At the DD-r²SCAN level, the (H_i–H_i) defect complex in alpha-quartz silica (net spin 1 μB at charge -1 and 0 μB at charge -2) (remark: one charge is never the lowest (negative U); the pair isn't bound at some charges; one vibration describes it poorly; such values missed their lab check) shows a Huang–Rhys factor S for relaxation in charge state -1 from the geometry of charge state -2 of 75, an effective vibrational quantum ħΩ at charge -1 along the generalized coordinate Q between charge states -1 and -2 of 34 meV, a Huang–Rhys factor S for relaxation in charge state -2 from the geometry of charge state -1 of 47, an effective vibrational quantum ħΩ at charge -2 along the generalized coordinate Q between charge states -1 and -2 of 52 meV and a PL band width W(0 K) for hole capture by the -2 state of 0.65 eV.